Calculated properties

sulfur at the coincidence-lattice interface of molybdenum (110) with the titanium-terminated (111) face of TiN, most stable solute position, Γ = 1/0.98 atoms/nm², 14:13 interface supercell, twisted by 0.8°, TiN lattice strained 0.2% and -2.7%
functional: r2SCAN
remark: an idealized interface, with no sites tried inside the TiN
shortest S-Mo distance from the solute: 2.22 Å
shortest S-Ti distance from the solute: 2.26 Å
shortest S-N distance from the solute: 2.91 Å
Bader charge of the S solute: -1.51 e
Hirshfeld magnetic moment of the S solute: 0.00 μB
Voronoi volume of the S solute: 11.7 Å³

S at the Mo(110)/α-Al2O3(0001) coincidence interface with Al-terminated α-Al2O3, most stable solute position, Γ = 1/0.77 atoms/nm², 11:4 interface supercell, twisted by 7.1°, Al2O3 lattice strained 2.4% and -3.9%
functional: r2SCAN
remark: an idealized interface, with no sites tried inside the Al2O3
shortest S-Mo distance from the solute: 2.32 Å
shortest S-O distance from the solute: 2.52 Å
shortest S-Al distance from the solute: 2.64 Å
Bader charge of the S solute: -1.11 e
Voronoi volume of the S solute: 14.6 Å³